NiLiAsO$_4$ [Imma] by r2SCAN+U -> density 5.03 g/cm³, energy above competing phases 2 meV/atom
Hf$_5$Na$_4$O$_{12}$ [P$\bar{3}$m1] by DFT-r2SCAN -> density 6.68 g/cm³, energy above competing phases 84 meV/atom, cohesive energy 6.52 eV/atom